Q: What does rSCAN give for ordered Cs2As0.5P2.5 (Cm, #8) (remark: doubtful: it includes the strain energy of another functional's geometry)?
A: The ΔH_mix relative to Cs2As3 (Fmmm) and Cs2P3 (Fmmm) is 9.456 meV per atom.

Task: estimate the PBE0 result for Cs2As2P (Fmmm, #69) (remark: doubtful: it includes the strain energy of another functional's geometry).
Answer: ΔH_mix relative to Cs2As3 (Fmmm) and Cs2P3 (Fmmm) 21.60 meV per atom